Calculated properties

According to DFT (PBEsol), Ba2 Ca2 O2 Se1 Te1 in P3m1 (remark: without LO-TO splitting) has a highest-frequency Γ mode without LO–TO splitting of 538 cm⁻¹.
At the r2SCAN meta-GGA level, Ga2 N1 Sc6 in Fm3̄m shows a V/N of 18.9 A^3/atom.
According to r2SCAN meta-GGA, double perovskite LiLa₂NbO₆ has a wavenumber of the lowest-lying optical phonon at the Brillouin zone centre (negative if imaginary) of 69.44 cm⁻¹, a mean clamped-ion dielectric constant of 4.588 and a static refractive index n(0) averaged over directions of 2.142.
At the HSE06 hybrid DFT level, Hf1 O6 Ta1 V1 in P4₂nm shows a maximum atom-resolved spin moment of 1.668 μB.
At the PET-OMat-S (machine-learned potential) level, HgPd2Cu3 in P-3m1 shows a V/N of 14.5 A^3/atom.
At the PET-OMat-S (machine-learned potential) level, B2 N1 P1 in P4̄m2 (+1.6% equibiaxial strain in (001)) shows a V/N of 9.0 A^3/atom.
According to r²SCAN+D3(BJ), LuBrI2 in P21/m (+1.5% biaxial strain in the (010) plane, other dimensions held) has a wavenumber of the lowest-lying optical phonon at the Brillouin zone centre (negative if imaginary) of 26.73 cm⁻¹.
At the HSE06 hybrid DFT level, C1 Ge4 Si5 in I4̄m2 (under 12 GPa) shows a mean density of states in a window of roughly ±0.2 eV centred on EF of 0.021 states/eV per atom.
According to r2SCAN meta-GGA, BaTeSe2 in P4mm (+2% biaxial strain in the (001) plane, other dimensions held) has a ΔE vs. the undeformed cell of 10.95 meV atom⁻¹ and an average in-plane stress (σxx + σyy)/2 (tensile > 0) of 2.625 GPa.
According to r²SCAN+D3(BJ), Se3 Ta4 Te5 in Cm has a mean Se–neighbor distance (3 nearest neighbors) of 2.594 Å and a mean Te–neighbor distance (3 nearest neighbors) of 2.787 Å.
According to r2SCAN meta-GGA, Mg2 P3 Sb1 Si2 in C2 (remark: doubtful) has a mean clamped-ion dielectric constant of 8.766 and a static refractive index n(0) averaged over directions of 2.961.
As measured, unstrained ZnTiO3 (R-3) has a static permittivity of 21 (ceramic, microwave frequency). According to DFT (PBEsol), ilmenite-type ZnTiO₃ in R3̄ ([0001] axis strained uniaxially by +2.25%) has a total (electronic + ionic) dielectric constant of 26.9.
According to DFT (PBEsol), Ag2Al5 in C2/m (on the lattice of Co2Al5) has a theoretical energy band gap of 0.00 eV.
According to DFT-LDA, Ga1 Si1 Ti1 in Cmcm has a mean density of states in a window of roughly ±0.2 eV centred on EF of 0.526 states/eV per atom.
According to r2SCAN meta-GGA, Cs4 Li2 Na2 Se3 Te1 in Fmm2 (under 6 GPa) has a wavenumber of the lowest-lying optical phonon at the Brillouin zone centre (negative if imaginary) of 52.48 cm⁻¹.
At the r²SCAN+D3(BJ) level, Li2 O4 P1 Tl1 in I4̄2m shows a V/N of 12.4 A^3/atom.